r²SCAN predicts that Pt at an interstitial site (Pt_i) in diamond-cubic germanium (zero net charge) has an on-site force constant of Pt (softest direction) of 1.8 eV/Å², an on-site force constant of Pt (intermediate direction) of 7.1 eV/Å² and an on-site force constant of Pt (stiffest direction) of 7.1 eV/Å².